Simulation summary

| formula | symmetry | system | theory | remark | result | lab value |
|---|---|---|---|---|---|---|
| Cr4O9Sr | #59 | - | PBE+U | - | formation energy -2.18 eV atom⁻¹ | - |
| O6Si2Ti | #21 | - | PBE | - | orientationally averaged effective hole mass (harmonic average) 2.068 m0 | - |
| F6Rb2Si | #225 | +1% uniaxial strain along [111] | vdW-DF | - | strain energy 0.104 meV per atom; applied uniaxial stress (σ > 0 for tension) 0.184 GPa | - |
| CGeSi2 | #6 | - | PW91 | - | density of states N(E) averaged over approximately EF ± 0.2 eV 0.061 states/eV per atom | - |
| CInScTa | #186 | +1.6% biaxial strain in the (0001) plane | PBEsol | - | density of states N(E) averaged over approximately EF ± 0.2 eV 0.274 states/eV per atom; strain energy 7.838 meV per atom; mean biaxial stress (tension positive) 4.972 GPa | - |
| CuPdNiGa | F-43m | - | PW91 | - | density of states N(E) averaged over approximately EF ± 0.2 eV 0.542 states/eV per atom; mean Fermi velocity ⟨vF⟩ 5.558 10⁵ m/s | - |
| Ge2HfNb | #166 | - | PET-OMat-S (machine-learned potential) | - | formation energy -0.36 eV atom⁻¹ | - |
| CoGeLi2O4 | #10 | - | PBEsol | - | mean bond length between the Ge site and its 6 nearest neighbours 1.932 Å | - |
| rock salt MgO | - | - | HSE06 | - | calculated energy gap 6.20 eV | band gap = 7.8 eV (magnesia) |
| CdZnS2 | R3m | - | PBE | - | formation energy -0.69 eV atom⁻¹ | - |
| Cr3Pb | Pm-3n | - | LAK | doubtful | density of states N(E) averaged over approximately EF ± 0.2 eV 1.052 states/eV per atom | - |
| Bi2SeTe2 | - | sheet | HSEsol | - | calculated smallest direct gap 1.828 eV | - |